Compound & Symmetry & Case & Functional & Remark & Result \\
\hline
Ti$_{0.75}$Ir$_{0.25}$O$_{2}$ & Pbca, #61 & random-alloy phase & HSE06 & - & theoretical band gap 1.2 eV \\
rock-salt scandium mononitride (210) surface & - & ScN-terminated, with ScN beneath, from the bulk band edges & HSE06 & - & electron affinity 3.1 eV \\
GaP$_{3}$O$_{9}$ (gallium metaphosphate) & P2$_{1}$/c, #14 & (010) facet, O-terminated, with PO beneath, from the bulk band edges & HSE06 & - & ionization potential 10.7 eV \\
Na$_{2}$PbI$_{4}$ & Cmmm, #65 & iodine vacancy (V$_{I}$), site 4g at 0.24 0 0 & r2SCAN+rVV10 with HSE06 band edges & further charges may be stable & emission width at 300 K (hole capture at charge 0) 0.52 eV \\